compound  space group  case  method  remark  result  expt.
Co₂NiSi₆  I4/mmm, tetragonal  (100) facet, d_slab = 5.6 Å  DFT (PBEsol)  -  DOS within ~0.2 eV of E_F 0.433 states/eV per atom  -
BaTiNi2Sb2  R3m  -  DFT (PBEsol)  -  volume 21.9 Å3/atom  -
In2SeS  P63mc  -  PBE+D3(BJ)  -  hole conductivity effective mass (directional harmonic mean) 0.202 m_0; modulus of rigidity (Hill average) 14.82 GPa; VRH Young's modulus 37.85 GPa; elastic constant C11 67.58 GPa; elastic constant C12 22.11 GPa  -
vanadium(IV) sulfide  P-3m1, trigonal  -  PET-MAD-S 1.6 (machine-learned potential)  doubtful: it includes the strain energy of another functional's geometry  formation energy per atom -1.00 eV per atom  -
L12 scandium trialuminide  Pm-3m, cubic  titanium on the scandium site (Ti(Sc)), 12.5% Ti substitution  r2SCAN meta-GGA  -  DOS within ~0.4 eV of E_F 0.304 states/eV per atom  -
t-tellurium  -  (0001) facet, d_slab = 6.0 Å  HSE06+D3(BJ)  -  calculated direct band gap 1.208 eV  bulk Te (P3121): band gap = 0.32 eV (298 K)
sudovikovite (platinum(IV) selenide)  -  niobium on the platinum site (Nb(Pt)), (0001)-oriented, in-plane biaxial strain of +1.5%, 1 of 9 sites doped  rev-vdW-DF2  -  DOS within ~0.4 eV of E_F 0.343 states/eV per atom  -
rock-salt strontium monotelluride  -  -  DFT (PBEsol)  -  average electronic part of the relative permittivity 6.264; mean long-wavelength refractive index 2.503; linear birefringence (e-ray index minus o-ray index) 0.000  refractive index = 2.41 (at 589 nm)